ordered Ge0.5Sn0.5STe [P-3m1, No. 164]
functional: DFT (LDA)
density of states within about 0.2 eV of the Fermi level: 0.515 states/eV per atom

Y2MnNi4As3 [P-4m2, No. 115]
functional: DFT (LDA)
density of states within about 0.2 eV of the Fermi level: 0.659 states/eV per atom
spin polarisation near the Fermi level: 1.99 %
largest spin moment on one atom: 2.919 μB

BaAl4 [I4/mmm], +1.5% biaxial strain in the (001) plane, other dimensions held
functional: DFT-PBEsol
density of states within about 0.2 eV of the Fermi level: 0.295 states/eV per atom
energy relative to the unstrained cell: 3.710 meV/atom
mean in-plane stress, positive in tension: 1.678 GPa

copper iron sulfide [I-4, No. 82], +1.5% [001] uniaxial strain
functional: DFT-PBEsol
density of states within about 0.2 eV of the Fermi level: 0.328 states/eV per atom
energy relative to the unstrained cell: 0.481 meV/atom
uniaxial stress, positive in tension: 0.719 GPa

W2ReSSe5 [Cm], +1.5% biaxial strain in the (001) plane
functional: r²SCAN+rVV10
density of states within about 0.2 eV of the Fermi level: 0.483 states/eV per atom

CuZr [Pm-3m]
functional: DFT (LDA)
density of states within about 0.2 eV of the Fermi level: 1.335 states/eV per atom
mean Fermi velocity: 3.104 10⁵ m/s

Na2CuSbS4 [Amm2, No. 38], biaxial ε∥ = +1.5%, (001) plane
functional: DFT-r2SCAN
remark: doubtful
density of states within about 0.2 eV of the Fermi level: 0.637 states/eV per atom
energy relative to the unstrained cell: 1.288 meV/atom

Sc5Ni [C2/m, No. 12]
functional: DFT-r2SCAN
density of states within about 0.2 eV of the Fermi level: 1.282 states/eV per atom

L12 TiPt3 [Pm-3m, No. 221], -3% uniaxial deformation along [110], cell otherwise fixed
functional: DFT-HSE06
remark: doubtful
density of states within about 0.2 eV of the Fermi level: 0.224 states/eV per atom
mean Fermi velocity: 3.631 10⁵ m/s

delafossite PdCoO2 [R-3m], +3% shear strain between [1-100] and [0001]
functional: r²SCAN+rVV10
density of states within about 0.2 eV of the Fermi level: 0.119 states/eV per atom
energy relative to the unstrained cell: 1.714 meV/atom
shear stress: 1.813 GPa

rock-salt gallium telluride
functional: HISS
density of states within about 0.2 eV of the Fermi level: 0.368 states/eV per atom
mean Fermi velocity: 12.16 10⁵ m/s

Heusler LuNi2Sn, constrained to the UNi2Sn lattice
functional: rSCAN
density of states within about 0.2 eV of the Fermi level: 0.624 states/eV per atom
mean Fermi velocity: 4.094 10⁵ m/s
largest spin moment on one atom: 0.000 μB

Cr4Cu2CN [Pmm2, No. 25]
functional: vdW-DF-C09
density of states within about 0.2 eV of the Fermi level: 0.754 states/eV per atom
largest spin moment on one atom: 0.002 μB

InLaPd2 [R-3m, No. 166]
functional: r²SCAN-L
density of states within about 0.2 eV of the Fermi level: 0.546 states/eV per atom
mean Fermi velocity: 5.671 10⁵ m/s

ordered Cd0.75Zn0.25Te [C2/m, No. 12]
functional: vdW-DF
density of states within about 0.2 eV of the Fermi level: 0.229 states/eV per atom

Hf3Co2Cu3 [P-62m]
functional: DFT-PBEsol
density of states within about 0.2 eV of the Fermi level: 0.841 states/eV per atom